| Crystal | Symmetry | System | Theory | Remark | Net magnetic moment [μB/atom] | lab value |
|---|---|---|---|---|---|---|
| Au8Cu2Ni5 | #71 | - | DFT-PBE | - | 0.0 | - |
| YCrO3 | Pnma | -2% biaxial strain in the (100) plane | revTPSS | not the ground state | 0.6 | - |
| MnNi3 | #221 | +0.8% biaxial strain in the (110) plane | DFT (LDA) | - | 1.0 | unstrained MnNi3 (Cu3Au type (L1_2), Pm-3m): saturation moment per atom = 1.02 μB |
| ScBi2FeO6 | R3 | +2.25% biaxial strain in the (0001) plane | DFT-HSE06 | not the ground state | 0.5 | - |
| TiNbO4 | I-4m2 | -0.8% uniaxial strain along [110] | DFT-PBEsol | - | 0.1 | - |
| VSn2S3Se3 | P3m1 | - | PBE+D3(BJ) | - | 0.1 | - |
| Se4TaV | #187 | - | PBE+rVV10L | - | 0.1 | - |
| Fe2Ni2Pd3Pt | #38 | +3.6% uniaxial strain along [010], other dimensions held | DFT-PBEsol | - | 1.1 | - |
| CdCu3O4 | P3m1 | - | DFT-PBE | - | 0.2 | - |
| Cr4GeS8 | #216 | on the lattice of V4GeS8 | DFT-r2SCAN | - | 0.9 | - |
| LiV3Se6 | P-3m1 | - | PBE+D3(BJ) | - | 0.1 | - |
| MnTe | #225 | spins ferromagnetic | DFT-PBEsol | - | 2.1 | - |
| CoCu6Ni2Pt3 | #25 | +1.2% biaxial strain in the (100) plane | DFT-PBEsol | - | 0.1 | - |
| O3PbV | #99 | - | rev-vdW-DF2 | - | 0.0 | - |
| double perovskite CoO6ReSr2 | - | - | DFT-r2SCAN | not the ground state; doubtful | 0.2 | - |
| CsMn2P2 | #139 | -0.75% biaxial strain in the (110) plane | DFT-PBE | - | 0.7 | - |
| NbO8V3 | #65 | - | DFT-PBE | - | 0.3 | - |
| Cr2Mg4O7 | #64 | - | DFT-r2SCAN | - | 0.0 | - |
| Ca2Cr2O5 | #55 | -1% biaxial strain in the (001) plane | DFT-PBEsol | not the ground state | 0.7 | - |
| FeLa2O6Ti | #148 | +2% biaxial strain in the (0001) plane, other dimensions held | MS2 | - | 0.0 | - |
| Co2CO | P-6m2 | on the lattice of Cr2CO | MS2 | - | 0.6 | - |
| ZnFe2Se4 | Fd-3m | - | DFT-PBE | not the ground state | 0.3 | - |
| FeSe | Cmme | +3% uniaxial strain along [010] | DFT (LDA) | - | 0.0 | - |
| Al2CoFe | #26 | - | DFT-PBE | - | 0.6 | - |